In7P6As (space group R3m), +0.8% biaxial strain in the (0001) plane
functional: PBEsol
strain-induced change in total energy: 1.345 meV per atom
mean in-plane normal stress in the tension-positive convention: 1.053 GPa